* Bi2Se3, Sb incorporated on the Se sublattice (SbSe) (3-fold site) in a sheet, doped with 4.76% antimony: WC (remark: doubtful) net spin magnetization integrated over the cell 0.003 Bohr magnetons, highest spin magnetic moment among all atomic sites 0.001 Bohr magnetons
* ordered InSe0.75S0.25 [P3m1], neutral antisite Se on the In sublattice (SeIn) (site 3 of 4), supercell size: 32 atoms: PBE+D3 (remark: doubtful: the moment doesn't fit the electron count, so bands are partly filled on this k-mesh) net spin magnetization integrated over the cell 0.773 Bohr magnetons, highest spin magnetic moment among all atomic sites 0.307 Bohr magnetons
* In2MnFeO6 [P-6m2], neutral O interstitial (O(i)), supercell size: 30 atoms: DFT (PBE) (remark: not the ground state) net spin magnetization integrated over the cell 22.29 Bohr magnetons, highest spin magnetic moment among all atomic sites 3.099 Bohr magnetons
* GaAlAs2 [P3m1], neutral Al vacancy (site 1 of 4), 48-atom cell: r2SCAN meta-GGA (remark: doubtful: the moment doesn't fit the electron count, so bands are partly filled on this k-mesh) net spin magnetization integrated over the cell 2.108 Bohr magnetons, highest spin magnetic moment among all atomic sites 0.302 Bohr magnetons
* HfO2 [P4_2/nmc], Nb incorporated on the Hf sublattice (NbHf), 1 of 8 replaced: r2SCAN meta-GGA net spin magnetization integrated over the cell 0.999 Bohr magnetons, highest spin magnetic moment among all atomic sites 0.771 Bohr magnetons
* tetragonal scheelite BiVO4, neutral vanadium interstitial, supercell size: 24 atoms: r2SCAN meta-GGA net spin magnetization integrated over the cell 3 Bohr magnetons, highest spin magnetic moment among all atomic sites 1.445 Bohr magnetons
* sphalerite-type CdTe, neutral antisite Cd on the Te sublattice (CdTe), supercell size: 32 atoms: DFT (PBE) (remark: doubtful: the moment doesn't fit the electron count, so bands are partly filled on this k-mesh) net spin magnetization integrated over the cell 0.667 Bohr magnetons, highest spin magnetic moment among all atomic sites 0.045 Bohr magnetons
* CrCl3 [P3_212], neutral missing Cr atom (VCr) (site 2 of 2), supercell size: 24 atoms: rev-vdW-DF2 net spin magnetization integrated over the cell 12 Bohr magnetons, highest spin magnetic moment among all atomic sites 2.819 Bohr magnetons